{"compound": "amorphous SiO2 with a surface OH density of 4.1 nm⁻²", "system": "band of the antisymmetric Si-O stretch of O bonded to Mo and Si (one mode per cell) at the reacting site after the step O-H* + (O)2MoCl3* → (O)3MoCl2* + HCl (earlier: MoCl5 binds at O-H and loses Cl as HCl, then the grafted group loses Cl as HCl to another O-H), slab model with a cell area of 1.5 nm²", "method": "r2SCAN+rVV10", "remark": "one small patch, and a learned potential made the glass; the product may have lower forms", "mean length of the bonds involved in the stretch [angstrom]": 1.671, "longitudinal Cartesian force constant between the bonded atoms [eV/Å²]": 18.5, "share of the assigned vibration in the band [%]": 79}